r2SCAN+rVV10 gives cubic LaRh<sub>2</sub>(110)/cubic Au(111) a work of separation (WoS) of 2.79 J/m², a minimum interfacial distance of 2.69 angstrom and a contact potential difference of -2.30 eV.
r2SCAN meta-GGA predicts that praseodymium osmium silicide (PrOs<sub>2</sub>Si<sub>2</sub>) [I4/mmm] has an E<sub>form</sub> of -0.74 eV atom⁻¹.
r2SCAN+rVV10 predicts that rhombohedral Pt<sub>3</sub>Te<sub>4</sub>(0001)/cubic Ni(110) has a work of separation (WoS) of 2.24 J/m², a minimum interfacial distance of 2.46 angstrom and a contact potential difference of 0.437 eV.
r2SCAN+rVV10 gives bilayer MgAsSe<sub>3</sub> (remark: this method failed a lab check: work of separation) a reversible work of separation per unit interface area of 0.247 J/m².
r2SCAN+rVV10 with HSE06 band edges gives tetragonal TeO<sub>2</sub>(100)/rhombohedral Ga<sub>2</sub>O<sub>3</sub>(10-11), coincidence cell 3 a VBO (film relative to the substrate) of 1.74 eV and a CBO (film relative to the substrate) of 1.23 eV.
r2SCAN+rVV10 gives NbSe<sub>2</sub>/monolayer α-In<sub>2</sub>Se<sub>3</sub> (octahedral In down) an ideal work of separation (unrelaxed) of 0.257 J/m², a monolayer–substrate separation of 3.36 angstrom, a contact work function of 5.79 eV and a vacuum level with the sheet relative to that without it of -1.39 eV.
r2SCAN+rVV10 gives CaWO4(001) (I41/a) on a BaSnF6(10-10) (R-3) substrate a work of separation (WoS) of 0.649 J/m², a minimum interfacial distance of 2.34 angstrom and a potential step due to the interface dipole of -0.118 eV.
r2SCAN+rVV10 with HSE06 band edges gives Nb(110) on Ca-ended CaZrO3(010) (orthorhombic perovskite structure) an n-SBH of 1.07 eV.
r2SCAN+rVV10 predicts that Ta<sub>2</sub>Se/monolayer SnSe has an ideal work of separation (unrelaxed) of 0.369 J/m², a monolayer–substrate separation of 3.24 angstrom, a contact work function of 3.77 eV and a vacuum level with the sheet relative to that without it of 0.121 eV.
r2SCAN+rVV10 with HSE06 band edges gives a hexagonal MoP(10-10)/orthorhombic BeAl<sub>2</sub>O<sub>4</sub>(010) Schottky contact (remark: this method failed a lab check: a barrier's change between two metals on one substrate) an n-SBH of 3.64 eV and a p-SBH of 4.77 eV.
r2SCAN meta-GGA predicts that barium tantalum oxide (Ba<sub>2</sub>TaO<sub>4</sub>) [I4/mmm] has a magnetization M of 0.00 μB per atom.
r2SCAN with HSE06 band edges predicts that a Cr<sub>3</sub>Si/Ge(110) Schottky junction has an n-SBH of 0.459 eV and a p-SBH of 0.194 eV.
r2SCAN+rVV10 predicts that Pm-3m SrMg(110) on Pca21 ZrO2(110) (remark: this method failed a lab check: work of separation) has a work of separation (WoS) of 1.43 J/m².
r2SCAN+rVV10 predicts that the TiAl(101)–MgF<sub>2</sub>(100) (rutile structure) interface has an equilibrium interfacial distance d<sub>0</sub> of 1.97 angstrom.
r2SCAN+rVV10 with HSE06 band edges predicts that an orthorhombic ScSi(010)/cubic RbHgF<sub>3</sub>(110) Schottky contact (remark: this method failed a lab check: a barrier's change between two metals on one substrate) has an n-SBH of -0.00273 eV and a p-SBH of 2.23 eV.
r2SCAN+rVV10 gives Fm-3m Li2O(111) on R-3 ZnSnF6(01-12) a work of separation (WoS) of 0.275 J/m², a minimum interfacial distance of 1.99 angstrom and a potential step due to the interface dipole of -1.62 eV.
r2SCAN+rVV10 gives Fm-3m Al(100) on I-43d Th3P4(100) a minimum interfacial distance of 2.48 angstrom and a potential step due to the interface dipole of 1.18 eV.
r2SCAN+rVV10 predicts that hexagonal Y<sub>5</sub>Ge<sub>3</sub>(10-10)/cubic TiC(100) has a work of separation (WoS) of 2.20 J/m², a minimum interfacial distance of 2.35 angstrom and a contact potential difference of -1.57 eV.
r2SCAN+rVV10 predicts that tetragonal TiH<sub>2</sub>(112)/cubic ZrIr<sub>3</sub>(110) has a work of separation (WoS) of 3.93 J/m², a minimum interfacial distance of 1.69 angstrom and a contact potential difference of -1.46 eV.
r2SCAN meta-GGA predicts that the a-ZrO<sub>2</sub>/Tl interface (remark: a learned potential made the glass) has a vacuum work function of the separated metal slab of 3.43 eV and a work of separation W<sub>sep</sub> without relaxation of 0.278 J/m².
r2SCAN meta-GGA gives Hf<sub>2</sub>BN [Cmcm] a volumetric mass density of 12.91 g cm⁻³, a formation energy ΔE<sub>cp</sub> relative to the most competing phases of 63 meV/atom, a cohesive energy per atom of 7.27 eV atom⁻¹ and a DOS at the Fermi level of 0.24 per eV per atom.
r2SCAN+rVV10 gives P4/nmm LaOBr(001) on Fm-3m Na2O(110) a work of separation (WoS) of 0.235 J/m², a minimum interfacial distance of 2.98 angstrom and a potential step due to the interface dipole of 0.0663 eV.
r2SCAN meta-GGA gives barium iridium oxide (Ba<sub>2</sub>Ir<sub>3</sub>O<sub>9</sub>) [I23] a magnetization M of 0.00 μB per atom.
r2SCAN+rVV10 predicts that La<sub>2</sub>ZnBi<sub>4</sub> intermetallic [P-4m2] has an E<sub>form</sub> of -0.78 eV atom⁻¹.